Simulation summary

At the r2SCAN on HSE06 geometries level, a vacancy–Al defect pair (V(Ga)–Al(Ga)) in hexagonal GaN (charge -1, spin 1, about C1 symmetry, nucleus: Ga with 4 N at 1.92 to 1.96 Å, 1.92 Å from the atom with the most spin, the highest in isotropic coupling's size of 3 such) (remark: the isotropic part lacks core polarization; in a test radical the isotropic part was over 25% off the all-electron value) shows an isotropic ⁶⁹Ga hyperfine coupling a of -51.4 MHz and an axial ⁶⁹Ga hyperfine coupling b (A∥ = a + 2b) of 0.52 MHz.

According to DD-PBE0 on HSE06 geometries, an O–Al defect pair (O(i)–Al(Ga)) in monoclinic Ga2O3 (charge -1, spin 1/2, on the Ga site with 6 O at a mean 2.00 Å, about C1 symmetry, nucleus: Ga with 6 O at 1.93 to 2.19 Å, 2.49 Å from the atom with the most spin) (remark: this charge is never the stable one; the isotropic part lacks core polarization) has an isotropic ⁶⁹Ga hyperfine coupling a of -39.0 MHz and an axial ⁶⁹Ga hyperfine coupling b (A∥ = a + 2b) of -1.14 MHz.

According to PBEsol on HSE06 geometries, a vacancy of As next to interstitial H in zinc-blende GaAs in F-43m (charge -1, spin 1/2, about C1 symmetry, nucleus: Ga with 3 As at 2.49 to 2.67 Å, 1 Ga at 2.73 Å and 1 H at 2.77 Å, 3.62 Å from the atom with the most spin) (remark: this charge is never the stable one; rough, as it's sensitive to the k-mesh; the isotropic part lacks core polarization) has an isotropic ⁶⁹Ga hyperfine coupling a of 419 MHz and an axial ⁶⁹Ga hyperfine coupling b (A∥ = a + 2b) of 4.35 MHz.

According to DD-PBE0 on HSE06 geometries, Cr on Ga's site in InGaZnO4 in P2/m (Ga and Zn ordered in rows, charge +1, spin 1, about Cs symmetry, nucleus: Ga with 4 O at 1.87 to 1.88 Å, 3.18 Å from the atom with the most spin) (remark: the isotropic part lacks core polarization) has an isotropic ⁶⁹Ga hyperfine coupling a of 18.5 MHz and an axial ⁶⁹Ga hyperfine coupling b (A∥ = a + 2b) of 1.25 MHz.